DFT results

[MACE-MPA-0 (machine-learned potential)] CaInAlGe2 (space group No. 156), on the lattice of SrInAlGe2 (remark: without LO-TO splitting): highest optical phonon frequency at Γ = 211 cm⁻¹
[PET-OMAD-S (machine-learned potential)] Cu3Sn (space group No. 194), +2.25% shear strain between [1-100] and [11-20] (remark: without LO-TO splitting): highest optical phonon frequency at Γ = 221 cm⁻¹
[Stillinger-Weber (force field)] Cd3Hg2S4Te (space group Imm2), at 4 GPa (remark: without LO-TO splitting): highest optical phonon frequency at Γ = 394 cm⁻¹
[DFT (LDA)] In2AlGaSbAs3 (space group No. 8) (remark: without LO-TO splitting): highest optical phonon frequency at Γ = 335 cm⁻¹
[DFT-PBEsol] lanthanum oxide bromide (space group No. 129) (remark: without LO-TO splitting): highest optical phonon frequency at Γ = 445 cm⁻¹
[DFT-r2SCAN] Mn5Al (space group No. 123) (remark: doubtful; without LO-TO splitting): highest optical phonon frequency at Γ = 305 cm⁻¹
[DFT-PBEsol] HfCuRhIn (space group No. 216) (remark: without LO-TO splitting): highest optical phonon frequency at Γ = 172 cm⁻¹
[DFT-PBEsol] Sr2Lu2Cu2Se3S3 (space group No. 8), +3% uniaxial strain along [010] (remark: without LO-TO splitting): highest optical phonon frequency at Γ = 288 cm⁻¹
[DFT-PBEsol] ordered Hf1.5Ti0.5Rh (space group No. 99) (remark: without LO-TO splitting): highest optical phonon frequency at Γ = 264 cm⁻¹
[PET-OMat-S (machine-learned potential)] CePdP (space group No. 194) (remark: without LO-TO splitting): highest optical phonon frequency at Γ = 294 cm⁻¹
[DFT-HSE06] PbCd3Se4 (space group Cm) (remark: without LO-TO splitting): highest optical phonon frequency at Γ = 194 cm⁻¹
[r2SCAN+D3(BJ)] lithium tetraselenophosphate (space group No. 121) (remark: without LO-TO splitting): highest optical phonon frequency at Γ = 438 cm⁻¹
[SevenNet-0+D3(BJ) (machine-learned potential)] Sr6SnGeNF (space group F-43m), on the lattice of Sr6SnPbNF (remark: without LO-TO splitting): highest optical phonon frequency at Γ = 343 cm⁻¹
[DFT-r2SCAN] In5N2P2As (space group No. 160) (remark: without LO-TO splitting): highest optical phonon frequency at Γ = 526 cm⁻¹
[DFT-PBEsol] CaCd2Zn2S5 (space group No. 160) (remark: without LO-TO splitting): highest optical phonon frequency at Γ = 360 cm⁻¹
[DFT-r2SCAN] Si7C (space group Pmm2), +2.4% uniaxial strain along [010] (remark: without LO-TO splitting): highest optical phonon frequency at Γ = 681 cm⁻¹